At the r²SCAN+rVV10 level, Ti(NMe2)4 adsorbed on Si(110), with one H on each top Si atom (coverage 0.80 per nm², intact) shows a nearest nonbonded approach of adsorbate H to surface Si of 2.99 angstrom and a largest-magnitude change in Ti-N bond length on adsorption (signed) of -0.018 angstrom.

At the LAK on r²SCAN geometries level, a Zn atom (bonded to 4 O; 2.39 Å from the defect) at interstitial H (charge -1; as H on metal; nearest metals Zn at 1.6 Å, In at 2.0 Å, Zn at 2.4 Å, Zn at 2.7 Å and Zn at 3.1 Å) in amorphous In-Zn oxide (In:Zn = 1:1) (remark: such values missed their lab check; a learned potential made the glass; usually not the lowest form at this charge; includes a lasting rearrangement of the glass) shows a nuclear quadrupole coupling constant C_Q of ⁶⁷Zn of -22.0 MHz.

At the r²SCAN+rVV10 with HSE06 band edges level, Na substituting for Cd (Na<sub>Cd</sub>) in zinc-blende cadmium telluride (at the chemical-potential limit giving the lowest formation energy, Δμ(Na) = -1.68 eV, Δμ(Cd) = -0.97 eV (elemental references)) (remark: not checked against measurements) shows a ΔE<sub>f</sub>(q = 0) with the Fermi energy at the VBM of 1.26 eV, a ΔE<sub>f</sub>(q = -1) with the Fermi energy at the VBM of 1.43 eV and a formation energy (E<sub>F</sub> = E<sub>g</sub>/2) of 0.64 eV.

According to r²SCAN, an O atom (bonded to 2 In and 2 Ga; 2.84 Å from the defect) at an O vacancy (charge 0; the missing O was bonded to 1 In and 2 Ga; nearest metals In at 1.5 Å, Ga at 1.8 Å, Ga at 2.5 Å, Ga at 3.0 Å and Ga at 3.6 Å) in amorphous In-Ga-O with In:Ga = 1:1 (remark: such values missed their lab check; a learned potential made the glass) has a ¹⁷O QCC (C_Q) of 2.60 MHz and a quadrupole asymmetry parameter η of 0.36.